Simulation summary

B2Mo5P (Fmmm), Ga_B, 1 in every 8 substituted by PET-OMAD-S (machine-learned potential) -> substitutional energy 2.28 eV
Ag6Al6Ca (C2/m), In_Ag (site 3 of 3), 1 in every 12 substituted by r2SCAN meta-GGA (remark: doubtful) -> substitutional energy 0.69 eV
HfS2Se2Ta (C2/m), Br_S, 1 in every 12 substituted by rVV10 -> substitutional energy -0.20 eV
Al2NTi6 (Fm-3m), substitutional vanadium on the Ti site, 1 in every 24 substituted by r2SCAN meta-GGA (remark: doubtful: the cells may differ in a second way, such as a distortion that only some of them made, so their differences needn't come from the stated change) -> substitutional energy 0.20 eV
monoclinic tungsten trioxide (P21/c), Sc_W (site 1 of 2), 1 in every 8 substituted by vdW-DF2 (remark: doubtful: it includes the strain energy of another functional's geometry) -> substitutional energy 2.74 eV
CoCl3 (cobalt(III) chloride) (C2/m), Sn_Co, 1 in every 8 substituted by MACE-MPA-0 (machine-learned potential) (remark: doubtful: it includes the strain energy of another functional's geometry) -> substitutional energy -0.71 eV
Hf5Ti2C7 (P-1), Na substituting for Hf (site 3 of 3), 1 in 10 by r2SCAN meta-GGA -> substitutional energy 7.14 eV
MnAlSi (P4/nmm), Ga substituting for Al, 1 in 8 by PET-OMat-S (machine-learned potential) -> substitutional energy 0.33 eV
ZrGeO4 (zirconium germanate) (C2/c), Mn_Zr, 1 in every 4 substituted by r2SCAN meta-GGA -> substitutional energy 7.82 eV
In3Ni2 (P-3m1), Cu_Ni, 1 in every 12 substituted by HSE06 hybrid DFT (remark: doubtful: it includes the strain energy of another functional's geometry) -> substitutional energy 0.38 eV
Al3Ga3In2P8 (Pm), Cd_In (site 1 of 2), 1 in every 4 substituted by DFT (PBEsol) -> substitutional energy 0.95 eV
C2GeTi4Zn (P-6m2), F_C, 1 in every 8 substituted by r2SCAN meta-GGA -> substitutional energy -1.14 eV
Al5Co4Rh (P4/mmm), Cu_Rh, 1 in every 4 substituted by DFT (PBEsol) -> substitutional energy 1.76 eV
trirutile Bi2MgO6, Co_Bi, 1 in every 8 substituted by r2SCAN meta-GGA -> substitutional energy 1.91 eV
Cs2ScCl5 (P4/mmm), I substituting for Cl (6-fold site), 1 in 20 by DFT (PBEsol) -> substitutional energy 1.45 eV
pyrite-type palladium pernitride (Pa-3), As_Pd, 1 in every 16 substituted by rMS-RPBEl (remark: doubtful: it includes the strain energy of another functional's geometry) -> substitutional energy 1.42 eV
Au3Ni2Ti3 (P-62m), Hg_Au, 1 in every 9 substituted by HSE06 hybrid DFT -> substitutional energy 0.61 eV
MoSi2-type Ti2Pd (I4/mmm), Au substituting for Pd, 1 in 9 by r2SCAN meta-GGA -> substitutional energy 0.39 eV
CrNNb (P4/nmm), Hf_Nb, 1 in every 8 substituted by PET-MAD-S 1.6 (machine-learned potential) -> substitutional energy -1.16 eV
Zr3In2Al (P4/mmm), Sn substituting for Al, 1 in 4 by DFT (PBEsol) -> substitutional energy -0.16 eV
CHf4N5Zr2 (C2/m), As_N (site 2 of 3), 1 in every 15 substituted by HSE06 hybrid DFT -> substitutional energy 4.70 eV
Hf2S7Se3Zr3, Ti_Hf (next to 2 S and 4 Se) in a sheet, 1 in every 4 substituted by HSE06 hybrid DFT -> substitutional energy 0.90 eV
Al3CuNi3Pt (P4mm), Co_Pt, 1 in every 4 substituted by PET-OMat-S (machine-learned potential) -> substitutional energy 1.01 eV
Li2O3Re (R-3c), substitutional vanadium on the Re site, 1 in every 8 substituted by DFT (PBEsol) (remark: doubtful) -> substitutional energy -4.27 eV
Hf3ZrC2N2 (R3m), B substituting for C (next to 3 Hf and 3 Zr), 1 in 8 by HSE06 hybrid DFT -> substitutional energy 0.93 eV
Ba2Rh3PdSb4 (C222), Cd substituting for Sb (site 2 of 3), 1 in 12 by PET-OMAD-S (machine-learned potential) -> substitutional energy 0.95 eV
NbAu2 (P6/mmm), Si substituting for Au, 1 in 18 by HSE06 hybrid DFT (remark: doubtful) -> substitutional energy 0.63 eV
HfMoO4 (I41/amd), Bi substituting for Mo, 1 in 4 by BLYP (remark: doubtful: it includes the strain energy of another functional's geometry) -> substitutional energy 2.31 eV
Ir2Si2U (I4/mmm), Hf_U, 1 in every 6 substituted by MS-B86bl (remark: doubtful: it includes the strain energy of another functional's geometry) -> substitutional energy -0.64 eV
In2Pt3 (P63/mmc), Ga_Pt, 1 in every 24 substituted by r²SCAN+D3(BJ) (remark: doubtful: it includes the strain energy of another functional's geometry) -> substitutional energy 0.57 eV
Al5CoSc3 (Amm2), Ir_Co, 1 in every 4 substituted by optPBE-vdW -> substitutional energy -1.26 eV
Pt2Te (P63/mmc), P_Te, 1 in every 8 substituted by r²SCAN+SOC -> substitutional energy -0.22 eV